At the r2SCAN level, beta-lithium aluminide (under biaxial strain of +1.5% in the (001) plane) shows a volume of 16.3 Å³ per atom. According to PBEsol, Zn2Sb (space group P4/nmm, tetragonal) has a volume of 18.6 Å³ per atom. According to MACE-MPA-0 (machine-learned potential), Ga2InPAs2 (space group I-4m2, tetragonal) has a bulk modulus of 64 GPa. According to r2SCAN, MoSnSe4 (space group P-6m2, hexagonal) (in the unit cell of SnMoS4) has a density of states within about 0.2 eV of the Fermi level of 0.322 states/eV per atom.